r²SCAN+rVV10 run on short-circuited metal-insulator-metal stack of hexagonal wurtzite GaN(0001) with SrO-terminated SrNbO3(001) on both sides, 8 cation planes thick, cubic perovskite SrNbO3 strained to fit the film, abrupt single-domain model, planes counted from the interface that the polarization points away from (remark: not checked against measurements; an electrode reconstructed) finished: density of states at the Fermi level in cation plane 1 = 0.011 per eV per cation, density of states at the Fermi level in cation plane 2 = 0.0013 per eV per cation, density of states at the Fermi level in cation plane 3 = 9.9e-05 per eV per cation, density of states at the Fermi level in cation plane 4 = 3.7e-05 per eV per cation, density of states at the Fermi level in cation plane 5 = 0.00013 per eV per cation, density of states at the Fermi level in cation plane 6 = 0.00060 per eV per cation